Simulation summary

compound  symmetry  case  functional  remark  computed Eg [eV]
IrCo2NiGa4(11-20)  R-3m  10.3 Å thick layer  HISS  -  0.00
Sc4Au2CuGa(11-20)  R-3m  11.7 Å thick layer  HSE12s  -  0.00
Ti3Rh4In  C2/m  -  HSE06  -  0.00
RuCo2Ag(11-20)  P3m1  3.9 Å thick layer  HSE06  -  0.00
Ra2PdO3  Immm  (001) surface, 13.5 Å film  MGGAC  -  0.70
Ti2CSb  P63/mmc  -  r²SCAN-L  -  0.00
ScPtCu(100)  I4mm  6.7 Å thick layer  r2SCAN  -  0.00
ZrPd2Au  I4/mmm  -  r2SCAN  -  0.00
Sr2Ag  I4/mcm  -  HSE12s  -  0.00
BaLaS2F(100)  P4/nmm  8.3 Å thick layer  HSEsol  -  2.32
Cs3Rb2AuBi2(10-10)  R-3m  5.5 Å thick layer  HISS  doubtful: the gap is so narrow that the bands may be crossed or inverted  0.05
K2PbMo2O8  R-3m  -  DD-PBE0  -  5.63